Simulation summary

At the r²SCAN with HSE06 band edges level, Al on Zn's site in Zn2BeO3 in Imm2 (in the growth that favours it most) (remark: further charges may be stable) shows a formation energy with Fermi level in mid gap of -0.53 eV.

At the r²SCAN with HSE06 band edges level, antisite bismuth on the antimony sublattice (Bi_Sb) in kyawthuite (BiSbO4) (in the growth environment that most promotes this defect) (remark: further charges may be stable) shows a formation energy with Fermi level at valence band top (charge 0) of 1.21 eV.

At the r²SCAN shifted to the HSE06 gap level, Gd3BiO3 in C2/m shows an onset of direct absorption at 10 per μm of 2.08 eV.

According to HSE06+SOC, free holes in NbBiBaO6 in P-31c, trigonal (remark: The holes are so heavy that they may hop rather than move in bands, which the calculation assumes) has a Seebeck coefficient at 600 K (doping 1e+18 per cm³) of 883 μV/K, a Seebeck coefficient at 600 K (doping 1e+19 per cm³) of 685 μV/K, a Seebeck coefficient at 600 K (doping 1e+20 per cm³) of 487 μV/K and a Seebeck coefficient at 600 K (doping 1e+21 per cm³) of 291 μV/K.

At the r²SCAN+SOC level, Al9Mn2Ca in P6/mmm, hexagonal shows a magnetic anisotropy constant of 0.041 MJ/m³ and a magnetic anisotropy energy of 0.026 meV per magnetic atom.

According to r²SCAN with HSE06 band edges, an aluminum dopant on a hafnium site (Al_Hf) in Hf3CeO8 in P1, triclinic (Wyckoff 1a (0.48, 0.51, 0.95), at the chemical potential limit that most favors the defect) has a formation energy with Fermi level at valence band top (charge 0) of 2.57 eV and a formation energy with Fermi level at valence band top (charge -1) of 3.51 eV.

According to r²SCAN+SOC, MnZn2RbCl8 in P-1, triclinic has an orbital moments (spins along [1 −0.69 −0.41], Mn) of -0.008 μB and an orbital moments (spins along [1 0.72 0.23], Mn) of 0.005 μB.

At the r²SCAN+U level, Fe3As2O16 in P-1, triclinic shows a hole mass (along b) of 2.9 m_e and a hole mass (at 5° from the normal to the bc plane) of 23 m_e.

At the r²SCAN with HSE06 band edges level, a niobium dopant on a titanium site (Nb_Ti) in normal spinel TiMg2O4 (in the growth environment that most promotes this defect) shows a formation energy with Fermi level at valence band top (charge +1) of -3.84 eV, a formation energy with Fermi level at valence band top (charge 0) of 1.30 eV and a formation energy with Fermi level at valence band top (charge -1) of 7.16 eV.

According to r2SCAN, RhCoKSe3 in P21/m, monoclinic (remark: With all its spins parallel, the crystal lies 68 meV per spin above this order in r2SCAN, which is far more than in the model. So its spins don't follow the model, and none of these values can be relied on) has a Curie Weiss temperature of -11 K.

At the r²SCAN with HSE06 band edges level, antisite germanium on the boron sublattice (Ge_B) in Sr3Ge2B6O16 in P-1, triclinic (2i site at (0.27, 0.74, 0.3), under the growth conditions most favorable for the defect) shows a formation energy with Fermi level in mid gap of 0.82 eV.

At the r2SCAN level, Ba2CaPd3O6 in Fmmm (at 300 K) shows a lattice thermal conductivity of 1.5 W/(m K), an isotopically pure lattice thermal conductivity of 1.5 W/(m K), a lattice thermal conductivity in 100 nm grains of 1.4 W/(m K), a lattice thermal diffusivity of 0.68 mm²/s and a heat capacity weighted anharmonic linewidth percent of frequency of 3.8.